Task: estimate the MACE-MPA-0 (machine-learned potential) result for the Mo-Pt compound MoPt3 [No. 59].
Answer: incompressibility 279 GPa

Q: What does GW (G0W0@r2SCAN) give for Mg2SnCdSe4 (magnesium tin cadmium selenide) [No. 12]?
A: The computed smallest direct gap is 2.307 eV.

Q: What does r2SCAN meta-GGA give for HfO (hafnium oxide) [No. 189] (under uniaxial strain of -3% in the [11-20] direction)?
A: The a-axis lattice constant is 5.196 Å, the lattice parameter c is 3.204 Å, the ρ_calc is 13.18 g/cm^3, the average distance from each atom to its closest neighbor is 2.143 Å, the minimum first-shell coordination distance d_min of O is 2.094 Å and the longest O–X distance (X = first-shell neighbor) is 2.245 Å.

Q: What does PET-OMat-S (machine-learned potential) give for NaPdSb (sodium palladium antimonide) [No. 194]?
A: The formation energy from the elements is -0.4 eV/atom.

Task: estimate the DFT (PBEsol) result for In4AlN4As [No. 160] (under uniaxial strain of +1.2% in the [0001] direction).
Answer: computed band gap 0.0 eV

Q: What does HSE06+BSE give for CAuClSe [No. 63]?
A: The ground-state direct-exciton binding energy is 1.248 eV and the lowest bright exciton energy is 2.111 eV.

Task: estimate the B3PW91 result for In3BP4 [No. 38].
Answer: computed smallest direct gap 1.095 eV

Task: estimate the r2SCAN+D3(BJ) result for C24H12Br6 [No. 2] (remark: doubtful: the cell isn't fully relaxed).
Answer: volume 14 Å^3/atom